Crystal; Space group; System; observed; Theory; Result
L12 NiPt3; -; Ru-for-Ni substitution, 1 out of 8; -; DFT (r2SCAN); "lattice parameter a 3.860 Å; average distance from the impurity site to the 12 nearest atoms 2.737 Å; relative change in mean atomic volume 0.662 %"
Ti4CN3; P4/mmm, No. 123; -; -; DFT-PBE; "lattice parameter a 3.017 Å; c-axis lattice parameter 8.543 Å; density 5.243 g/cm³; mean nearest-neighbour distance 2.121 Å; shortest interatomic contact 2.114 Å"
intermetallic CoPt2Ni; Cmmm, No. 65; Fe-for-Co substitution, x_Fe = 12.5%; -; DFT-PBEsol; "lattice parameter a 5.341 Å; cell parameter along the b axis 14.50 Å; c-axis lattice parameter 2.672 Å; average distance from the impurity site to the 12 nearest atoms 2.642 Å; relative change in mean atomic volume 0.213 %"
ordered Ge0.75Si0.25O2; C2/m, No. 12; -; -; DFT (r2SCAN); "lattice parameter a 8.684 Å; cell parameter along the b axis 5.643 Å; c-axis lattice parameter 4.363 Å"
InGaAl4As6; P2; Sn substituting for As (next to 4 Al), 1 in 12; -; DFT (r2SCAN); "lattice parameter a 5.757 Å; cell parameter along the b axis 5.762 Å; c-axis lattice parameter 9.232 Å; average distance from the impurity site to the 4 nearest atoms 2.628 Å; relative change in mean atomic volume 2.413 %"
tantalum titanium carbide TaTiC2; P4/mmm, No. 123; -; -; DFT-PBE; "lattice parameter a 3.123 Å; c-axis lattice parameter 4.408 Å; density 9.767 g/cm³; mean nearest-neighbour distance 2.204 Å; shortest interatomic contact 2.204 Å"
Ga4TeSe2S; P3m1; -; -; PBE+D3(BJ); "lattice parameter a 3.819 Å; c-axis lattice parameter 15.86 Å"
Ti2CN; P4/mmm, No. 123; W-for-Ti substitution (next to 4 C and 2 N), 1 out of 16; -; DFT-PBE; "lattice parameter a 3.035 Å; c-axis lattice parameter 4.291 Å; average distance from the impurity site to the 6 nearest atoms 2.157 Å; relative change in mean atomic volume 0.211 %"
PbSnSeTe; R3m, No. 160; Sb-for-Te substitution, x_Sb = 25%; -; DFT-PBEsol; "lattice parameter a 4.351 Å; c-axis lattice parameter 21.33 Å; average distance from the impurity site to the 6 nearest atoms 3.094 Å; relative change in mean atomic volume -1.848 %"
Cd2SeTe; R3m; under -1.2% of biaxial strain in the (0001) plane ({111} on the underlying cubic axes); -; DFT-PBE; "lattice parameter a 4.479 Å; c-axis lattice parameter 22.41 Å"
In3GaSe3S; P3m1, No. 156; Hg-for-In substitution (site 2 of 3), 1 out of 12; -; PBE+D3(BJ); "lattice parameter a 3.939 Å; c-axis lattice parameter 15.94 Å; average distance from the impurity site to the 4 nearest atoms 2.697 Å; relative change in mean atomic volume -1.038 %"
calcium aluminum carbide CaAl2C2; P2/m, No. 10; -; -; DFT-PBE; "lattice parameter a 4.229 Å; cell parameter along the b axis 3.195 Å; c-axis lattice parameter 5.747 Å; density 2.650 g/cm³; mean nearest-neighbour distance 2.092 Å; lattice parameter β (conventional cell) 107.7 °"
ordered Hf0.5Zr0.5Si; Pmn21, No. 31; -; -; DFT-PBEsol; "lattice parameter a 3.770 Å; cell parameter along the b axis 6.892 Å; c-axis lattice parameter 5.243 Å; density 7.945 g/cm³; mean nearest-neighbour distance 2.581 Å; shortest interatomic contact 2.457 Å"
CuAu-I-type GaAs0.5Sb0.5; -; Sn-for-Sb substitution, 25% Sn doping, +2.4% biaxial strain in the (001) plane; -; DFT-PBEsol; "lattice parameter a 4.278 Å; c-axis lattice parameter 5.746 Å; average distance from the impurity site to the 4 nearest atoms 2.603 Å; relative change in mean atomic volume 0.151 %"
Ga4Al2P5Sb; P1, No. 1; -; -; DFT-PBEsol; "lattice parameter a 3.931 Å; cell parameter along the b axis 6.808 Å; c-axis lattice parameter 10.40 Å"
Pt; -; slab cut parallel to the (111) plane, thickness t ≈ 9 Å; -; DFT-PBE; "lattice parameter a 2.805 Å; mean nearest-neighbour distance 2.798 Å; vertical distance between the top and bottom atoms 6.886 Å"
indium gallium aluminum arsenide In3Ga2AlAs6; P-4m2, No. 115; Si-for-As substitution (site 2 of 3), 1 out of 12; -; DFT-PBEsol; "lattice parameter a 4.120 Å; c-axis lattice parameter 17.88 Å; average distance from the impurity site to the 4 nearest atoms 2.497 Å; relative change in mean atomic volume -0.340 %"
Sn3SSe5; P3m1, No. 156; -; -; PBE+D3(BJ); "lattice parameter a 3.811 Å; c-axis lattice parameter 18.12 Å"
Nb4WCN4; P3m1; F substituting for C, 1 in 4; -; DFT (r2SCAN); "lattice parameter a 2.949 Å; c-axis lattice parameter 14.44 Å; average distance from the impurity site to the 6 nearest atoms 2.303 Å; relative change in mean atomic volume 0.328 %"
indium telluride InTe; C2/m, No. 12; -; InTe (tetragonal, I4/mcm): density 6.29 g/cm³; DFT-PBEsol; "lattice parameter a 12.24 Å; cell parameter along the b axis 4.437 Å; c-axis lattice parameter 4.768 Å; density 6.609 g/cm³; mean nearest-neighbour distance 2.862 Å; lattice parameter β (conventional cell) 109.8 °"
strontium zirconium titanium oxide Sr2ZrTiO6; I4/m, No. 87; -; -; DFT-PBEsol; "lattice parameter a 5.615 Å; c-axis lattice parameter 8.078 Å; density 5.351 g/cm³; mean nearest-neighbour distance 2.100 Å; shortest interatomic contact 1.962 Å"
Sc3InN4; P2/c; Hg substituting for In, 1 in 4; -; DFT (r2SCAN); "lattice parameter a 5.576 Å; cell parameter along the b axis 6.448 Å; c-axis lattice parameter 5.601 Å; average distance from the impurity site to the 6 nearest atoms 2.403 Å; relative change in mean atomic volume 0.700 %"
Tl2Ga2SeTe3; Pma2, No. 28; -; -; DFT-PBEsol; "lattice parameter a 6.657 Å; cell parameter along the b axis 8.267 Å; c-axis lattice parameter 8.249 Å; density 7.389 g/cm³; mean nearest-neighbour distance 2.774 Å; average distance d_avg from Te to the 2 nearest atoms 2.651 Å"
ordered Cs0.5Rb0.5O; Imm2, No. 44; -; -; DFT-PBEsol; "lattice parameter a 4.211 Å; cell parameter along the b axis 6.192 Å; c-axis lattice parameter 7.226 Å"